DFT results

Crystal, Method, Remark, Minimum energy thermochemically required for the reaction at 0 K [eV]
gas-phase dissociative ionization e⁻ + Si(tBu)F2 → Si(tBu)F⁺ + F + 2 e⁻, PBE0-D3(BJ)//ωB97X-D3(BJ), not checked against measurements, 13.10
the gas-phase dissociative ionization e⁻ + B(CO) → B⁺ + CO + 2 e⁻, B2GP-PLYP-D3(BJ)//ωB97X-D3(BJ), not checked against measurements, 9.46